r2SCAN ΔSCF on r2SCAN+rVV10 geometries predicts that an S atom (bonded to H and C, and to Ru of the surface; donating an H bond to O) of intact adsorbed BuSH on 0.25 ML O(hcp)/Ru(0001)-(2×2) (coverage 0.99 per nm²) (remark: not checked against measurements) has a core-level S 2p3/2 binding-energy shift (relative to S bonded to H and C in gaseous BuSH, after adding the adsorbate-free surface's work function) of -0.51 eV, an initial-state part of the S 2p3/2 shift (relative to S bonded to H and C in gaseous BuSH, after adding the adsorbate-free surface's work function) of 2.33 eV and a final-state (screening) part of the S 2p3/2 shift (relative to S bonded to H and C in gaseous BuSH, after adding the adsorbate-free surface's work function) of -2.84 eV.
HSE06 ΔSCF on r2SCAN+rVV10 geometries predicts that an S atom (in C2H7HfO2S; bonded to H and Hf; accepting an H bond from O) of the adsorbed product of the step O-Hf(OMe)3* + H2S → O-Hf(OMe)2(SH)* + MeOH (earlier: Hf(OMe)4 monomer binds at O-H and loses OMe as MeOH) on α-cristobalite SiO2(101) with 4.9 single silanols per nm² (coverage 0.61 per nm²) (remark: not checked against measurements; the product may have lower forms) has a core-level S 2p3/2 binding-energy shift (relative to S bonded to 2 H in gaseous H2S) of -2.16 eV.
PBEsol ΔSCF on r2SCAN+rVV10 geometries predicts that an S atom (in a molecule with no bond to the surface; bonded to 2 C) of intact adsorbed thiophene on a-Al2O3 (7.2 OH/nm²) (coverage 0.90 per nm²) (remark: not checked against measurements; one small patch, and a learned potential made the glass; the surface is metastable, as it has a lower form; a bond of the surface opens) has a core-level S 2p3/2 binding-energy shift (relative to S bonded to 2 C in gaseous thiophene) of -0.77 eV.